{"formula": "amorphous Si3N4 with 4.3 × 10¹⁴ F/cm² and 4.3 × 10¹⁴ NH/cm²", "case": "etch step (*N)SiF3 + ClF3(g) → *N(ClF2) + SiF4(g) (ClF3 breaking the last Si-N back bond; once the site has reacted with 2 HF), at the Si that starts bonded to F at 1.57, F at 1.58, F at 1.58 and N at 1.67 Å, whose 1.67 Å bond breaks, 1.16 nm² cell", "xc": "r2SCAN+rVV10", "remark": "not checked against measurements; its edge-sharing tetrahedra may be unusually reactive; one patch of a glass that a learned potential made; one site of one small amorphous model; the surface is metastable, as it has a lower form", "E_rxn (non-interacting products minus non-interacting reactants) [eV]": -2.06}
{"formula": "elementary step OCFO* + * → CO2* + F* on Cu(111)", "xc": "rev-vdW-DF2", "remark": "not checked against measurements", "reaction energy for separately adsorbed reactants and products [eV]": -0.13}
{"formula": "the reaction H2* + Br* → HBr* + H* on Si-terminated ZrSi2(021) (axes c < a < b)", "xc": "optB88-vdW//rev-vdW-DF2", "remark": "not checked against measurements", "reaction energy for separately adsorbed reactants and products [eV]": 1.04}
{"formula": "reaction PtO(Cp)* → Pt(Cp)* + O* on Pt(111)", "xc": "RPBE//rev-vdW-DF2", "remark": "this method puts whole depositions too far uphill; an adsorbate's ring lies on the surface, and has nearly left its metal", "reaction energy for separately adsorbed reactants and products [eV]": -0.97}
{"formula": "otherwise clean GaP(110) surface", "case": "reaction In(CH3)2* → InCH3* + CH3* (decomposition of an adsorbed fragment; the group's CH3 moves to a surface Ga atom that is three or more bonds from its site, and its In atom bonds to a surface Ga atom that is three or more bonds from its site) at two bonded surface atoms (Ga-CH3 and P-In(CH3)2), 1.25 nm² cell", "xc": "HSE06-D3(BJ)//r2SCAN+rVV10", "remark": "not checked against measurements", "ΔE_rxn [eV]": 0.23, "reaction energy to the product, at the best site found [eV]": -0.67}
{"formula": "reaction HfCp(NH)Cl2* → HfCpNCl2* + H* on Hf/N-terminated HfN(100)", "xc": "r2SCAN+rVV10//rev-vdW-DF2", "remark": "this method puts whole depositions too far uphill", "reaction energy for separately adsorbed reactants and products [eV]": 0.27}
{"formula": "GaF3(01-12) at its fivefold site", "case": "ligand transfer F* + BCl3 → Cl* + BFCl2, which hands Cl to a top Ga atom (originally bonded to 5 F), 2.01 nm² cell", "xc": "r2SCAN+rVV10", "remark": "not checked against measurements; the ligand ends on another atom", "energy of the separated products relative to the most strongly bound state found [eV]": 1.26}
{"formula": "amorphous-phase GeS2", "case": "reaction Ge-S + H2S → Ge-SH + H-S of one molecule with one Ge-S bond, at one 2.22 Å bond picked as typical, with the attacked Ge bonded to 4 S, and the leaving S to 2 Ge at an angle of 106° to the bond", "xc": "rev-vdW-DF2 on r2SCAN+rVV10 geometries", "remark": "the same calculation in r2SCAN+rVV10 missed its lab check on reaction energies; a learned potential made the glass", "ΔE_rxn (vs. free molecule + empty glass, negative = favourable) [eV]": 0.14}
{"formula": "reaction Al(C2H5)(Cp)* → Al(C2H5)* + (Cp)* on Al-terminated NiAl(100)", "xc": "RPBE//rev-vdW-DF2", "remark": "this method puts whole depositions too far uphill; an adsorbate's ring lies on the surface, and has nearly left its metal", "reaction energy for separately adsorbed reactants and products [eV]": -1.35}
{"formula": "the reaction CH3CHCH2N(CH3)CH3* → CH3N(CH3)CH2CHCH2* + H* on Al/Cu-terminated θ-CuAl2(101)", "xc": "r2SCAN+rVV10//rev-vdW-DF2", "remark": "not checked against measurements", "reaction energy for separately adsorbed reactants and products [eV]": -0.04}
{"formula": "elementary step CCCH2O* + * → CCCHO* + H* on Ir(100)", "xc": "optB88-vdW//rev-vdW-DF2", "remark": "not checked against measurements", "reaction energy for separately adsorbed reactants and products [eV]": -0.30}
{"formula": "elementary step SiF2I2* → SiF2I* + I* at the Co/Si-terminated (110) surface of CoSi2", "xc": "RPBE//rev-vdW-DF2", "remark": "not checked against measurements", "reaction energy for separately adsorbed reactants and products [eV]": -1.33}
{"formula": "loss of one H atom from adsorbed AlHF2 to the surface, forming AlF2* and H*, on Al-terminated Ni2Al3(10-11)", "xc": "RPBE//rev-vdW-DF2", "remark": "this method puts whole depositions too far uphill", "reaction energy for separately adsorbed reactants and products [eV]": 0.14}
{"formula": "the reaction HCOOH* → HCO* + OH* on Ru(0001) precovered with 1.3 dmpd per nm²", "case": "1.59 nm² cell, dmpd: 2,4-dimethylpentadienyl", "xc": "RPBE//rev-vdW-DF2", "remark": "not checked against measurements; an adsorbed state may be short-lived", "reaction energy for separately adsorbed reactants and products [eV]": -0.17}
{"formula": "Si0.5Ge0.5(100)-(2×1), with one Cl on each dimer atom", "case": "etch step (*Ge)2SiCl2 + Cl(g) → (*Ge)SiCl3 + *Ge• (Cl• breaking the Si-Ge back bond, from the Si side; once the site has reacted with 1 Cl2), at a site where one Si atom starts bonded to Cl at 2.03, Cl at 2.09, Ge at 2.37, Ge at 2.43 Å, 1.22 nm² cell", "xc": "HSE06-D3(BJ)//r2SCAN+rVV10 with a ωB97M-V cluster correction", "remark": "not checked against measurements; includes the strain of a crowded layer; one random arrangement of the alloy; the path was followed in a higher electronic state; without the halogen atom's spin-orbit coupling", "product energy with respect to the separated reactants [eV]": -2.77}
{"formula": "amorphous-phase Ta2O5", "case": "reaction Ta-O + H2S → Ta-SH + H-O of one molecule with one Ta-O bond, at one 2.01 Å bond picked for a low transition state, with the attacked Ta bonded to 5 O, and the leaving O to 3 Ta at angles of 100° and 141° to the bond", "xc": "PBE0-D3(BJ) on r2SCAN+rVV10 geometries", "remark": "the same calculation in r2SCAN+rVV10 missed its lab check on reaction energies; a learned potential made the glass; the search is unsure in glasses with a metal; the attacked bond doesn't fully break; the product is barely a minimum", "ΔE_rxn (vs. free molecule + empty glass, negative = favourable) [eV]": 0.65}
{"formula": "reaction SiCl3* → SiCl2* + Cl* on Ru/Si-terminated CsCl-type RuSi(110) precovered with 14.4 Si per nm²", "case": "0.97 nm² cell", "xc": "optB88-vdW//rev-vdW-DF2", "remark": "not checked against measurements; the surface itself rearranges", "reaction energy for separately adsorbed reactants and products [eV]": -0.06}
{"formula": "the reaction CH3CH2CH2CH2* → CH3CH2CH2CH* + H* on Si/Ti-terminated C54-TiSi2(131) (axes a < b < c)", "xc": "RPBE//rev-vdW-DF2", "remark": "not checked against measurements", "reaction energy for separately adsorbed reactants and products [eV]": 0.12}
{"formula": "HCHO(ad) → HCO(ad) + H(ad) on EtCp/Rh(111) (EtCp precoverage 1.9 × 10¹⁴ cm⁻²)", "case": "1.57 nm² cell", "xc": "rev-vdW-DF2", "remark": "not checked against measurements", "reaction energy for separately adsorbed reactants and products [eV]": -0.66}
{"formula": "amorphous HfO2 with 6.7 F per nm²", "case": "etch step *HfF4 + HCl(g) → *HfF4-Cl + H (on 1 O), where Cl is shared with Hf (HCl splitting its H-Cl bond), at a site where one Hf atom starts bonded to O at 1.96, O at 2.03, O at 2.03, F at 2.16, F at 2.18, F at 2.25, F at 2.43 Å, 1.19 nm² cell", "xc": "HSE06-D3(BJ)//r2SCAN+rVV10", "remark": "not checked against measurements; one patch of a glass that a learned potential made; one site of one small amorphous model; other bonds change too; the product isn't quite the equation's; the surface is metastable, as it has a lower form", "product energy with respect to the separated reactants [eV]": -1.31}
{"formula": "α-cristobalite SiO2(101) with 4.9 single silanols per nm²", "case": "reaction O-SiH2I* + O → O-SiHI* + OH (hydrogen abstraction by a radical; following O-H* + SiH2I2 → O-SiH2I* + HI; the grafted Si is bonded to one O of the surface), 1.63 nm² cell", "xc": "r2SCAN+rVV10", "remark": "not checked against measurements; a structure isn't fully relaxed", "E(adsorbed products before desorption) − E(separated reactants) [eV]": -1.18, "desorption energy of the gaseous byproduct [eV]": 0.44}
{"formula": "hydroxylated MgO(111), with 13.1 bridging OH per nm²", "case": "reaction O-H* + Si2Cl6 → O-Si(SiCl3)Cl2* + HCl (first ligand exchange; SiCl3 = trichlorosilyl), 0.91 nm² cell", "xc": "RPBE//r2SCAN+rVV10", "remark": "not checked against measurements", "E_rxn (non-interacting reactants to non-interacting products) [eV]": 0.04, "E(adsorbed products before desorption) − E(separated reactants) [eV]": 0.14, "desorption energy of the gaseous byproduct [eV]": -0.09}
{"formula": "SiH2Cl2* → SiHCl2* + H* on Cl-precovered Ni/Si-terminated NiSi(111) (6.9 Cl/nm²)", "case": "1.16 nm² cell", "xc": "RPBE//rev-vdW-DF2", "remark": "not checked against measurements; the layer rearranges into a higher form than its reference, and a lower one may exist", "reaction energy for separately adsorbed reactants and products [eV]": 0.97}
{"formula": "otherwise clean AlAs(110) surface", "case": "reaction C2H5* + H* → C2H6(g) (recombinative desorption) at two top atoms that face each other across a trough (Al-C2H5 and As-H), 1.36 nm² cell", "xc": "r2SCAN+rVV10", "remark": "not checked against measurements", "energy of reaction to the separated products [eV]": -0.42, "pre-desorption reaction energy (to adsorbed products) [eV]": -0.70, "desorption energy E_des (gaseous product) [eV]": 0.29}
{"formula": "dissociation of adsorbed Si3H8 into adsorbed SiH3SiH2 and SiH3 on the Si-terminated (112) surface of tetragonal MoSi2 carrying 1.8 C6H6 per nm²", "case": "1.65 nm² cell", "xc": "r2SCAN+rVV10//rev-vdW-DF2", "remark": "not checked against measurements; an adsorbed state may be short-lived", "reaction energy for separately adsorbed reactants and products [eV]": -0.90}
{"formula": "reaction cyclo[CCCCHCH]* → CCHCHCC* on Al-terminated D023-ZrAl3(110)", "xc": "rev-vdW-DF2", "remark": "not checked against measurements", "reaction energy for separately adsorbed reactants and products [eV]": 0.28}
{"formula": "Ge(111) with every top Ge atom bearing a single H", "case": "etch step (*Ge)3GeI + I2(g) → (*Ge)2GeI2 + *GeI (I2 breaking the Ge-Ge back bond), 1.25 nm² cell", "xc": "HSE06-D3(BJ)//r2SCAN+rVV10 with a ωB97M-V cluster correction", "remark": "not checked against measurements; a ligand bridges two atoms, which the equation doesn't show; other bonds change too", "product energy with respect to the separated reactants [eV]": 1.38}
{"formula": "RuAl(110) with 1.0 Cl per nm² on its terrace", "case": "etch step *RuCl2 + *Cl → RuCl3(g) (the Ru is an adatom, and takes Cl from the terrace), 1.00 nm² cell", "xc": "RPBE//r2SCAN+rVV10", "remark": "not checked against measurements; its electronic state is in doubt; r2SCAN+rVV10's magnetism here may be an artefact", "energy change of the surface reaction up to the adsorbed products, without desorption [eV]": 0.49, "reaction energy to the most stable adsorbed product state found [eV]": 0.54}
{"formula": "diamond(111):H, one H on each outermost C", "case": "etch step (*C)3CH + F(g) → (*C)3C• + HF(g) (F• taking H), 0.88 nm² cell", "xc": "RPBE//r2SCAN+rVV10", "remark": "not checked against measurements", "energy of the separated products relative to the separated reactants [eV]": -1.75, "energy of reaction from the isolated reactants to the adsorbed products, without desorption [eV]": -1.99, "desorption energy of the product molecule [eV]": 0.24}
{"formula": "reaction SiH3CH3* → CH3* + SiH3* on Si-terminated PtSi(011) (axes b < a < c) precovered with 6.3 Cl per nm²", "case": "1.58 nm² cell", "xc": "RPBE//rev-vdW-DF2", "remark": "not checked against measurements; the surface itself rearranges", "reaction energy for separately adsorbed reactants and products [eV]": 1.25}
{"formula": "elementary step HI_ad → H_ad + I_ad on the Mo(110) surface in the presence of 12.5 coadsorbed CO per nm²", "case": "1.12 nm² cell", "xc": "rev-vdW-DF2", "remark": "not checked against measurements", "reaction energy for separately adsorbed reactants and products [eV]": -1.29}
{"formula": "hydroxylated m-ZrO2(-111) (4.5 bridging OH nm⁻²)", "case": "reaction O-Zr(NMe2)3* → O-ZrH(NMe2)2* + MeN=CH2 (β-hydride elimination; following O-H* + Zr(NMe2)4 → O-Zr(NMe2)3* + HNMe2; the grafted Zr is bonded to two O of the surface), 1.33 nm² cell", "xc": "HSE06-D3(BJ)//r2SCAN+rVV10", "remark": "not checked against measurements", "ΔE_rxn (to separated products) [eV]": 2.54, "ΔE_rxn to the separated products at the best site found [eV]": 2.26, "energy of reaction to the adsorbed products, without desorption [eV]": 1.73, "desorption energy of the gaseous byproduct [eV]": 0.80}